Calculated properties

1. F diffusion along the coincidence interface of W(001) with TiN(001), matched at 8:9 surface cells, rotated by 45°, TiN strained by -0.2% and -0.2%: DFT (PBEsol) (remark: the same calculation in r2SCAN missed its lab check; an idealized interface) segregation energy from its most stable site in bulk W (negative if bound) -4.89 eV
2. Cl segregated to the Σ3 (112)[1-10] coherent twin STGB in body-centred cubic W, 1.36 solutes per nm² of boundary: DFT (PBEsol) (remark: the same calculation in r2SCAN missed its lab check) segregation energy from its most stable site in bulk W (negative if bound) (most stable site) -0.70 eV